Calculations on Ge on La's site next to interstitial O in hexagonal La2O3 [P-3m1] (charge 0, spin 1/2, about C1 symmetry, nucleus: La with 7 O at 2.37 to 2.67 Å, 2.63 Å from the atom with the most spin) with PBEsol on HSE06 geometries (remark: this charge is never the stable one; the isotropic part lacks core polarization) yield an A_iso(¹³⁹La) of -9.60 MHz and a ¹³⁹La dipolar hyperfine term A_dip (A∥ = A_iso + 2A_dip) of 1.13 MHz.